DFT results

compound, symmetry, method, real permittivity ε′ at 633 nm, Im(ε) at 633 nm
Ni3Au2Al2, R-3m, r²SCAN, -7.1, 13